compound & system & method & remark & In 3d core-level shift in the initial-state approximation, relative to the average for atoms inside the amorphous In$_3$GaZn$_2$O$_8$ in the absence of the defect [eV] & total minus initial-state In 3d BE shift, both measured from the mean line inside the amorphous In$_3$GaZn$_2$O$_8$ with the defect absent [eV] \\
\hline
amorphous Al$_2$O$_3$ film on amorphous In$_3$GaZn$_2$O$_8$ & In atom (bonded to 5 O at 2.06 to 2.34 Å; 5.3 Å from the defect's centre; 7.0 Å into the amorphous In3GaZn2O8 from the other interface) at an O vacancy with added N (charge +4; spin moment 1 μB; 6.9 Å into the amorphous In3GaZn2O8 from the interface) in a stack & PBEsol ΔSCF on HSE06 geometries & atoms' shifts narrowly missed their lab check; one small model of the interface; includes a wider rearrangement of the stack; an unsure alignment; atoms move off their sites & 0.49 & -0.03 \\